{"formula": "m-zirconia", "case": "complex formed by Zr-site Ca and Zr-site Ti (Ca(Zr)–Ti(Zr)), charge -1, spin 1/2, about C1 symmetry, nucleus: O with 1 Ti at 1.86 Å, 1 Zr at 2.14 Å and 1 Ca at 2.56 Å, 2.17 Å from the atom with the most spin", "xc": "DD-PBE0 on HSE06 geometries", "remark": "this charge is never the stable one", "isotropic hyperfine interaction with the oxygen-17 nucleus [MHz]": -46.9, "anisotropic part b of the ¹⁷O hyperfine interaction (A∥ = a_iso + 2b) [MHz]": -62.2, "CQ(¹⁷O) [MHz]": -5.99, "N↑ − N↓ in the atom's Voronoi cell [electrons]": 0.391}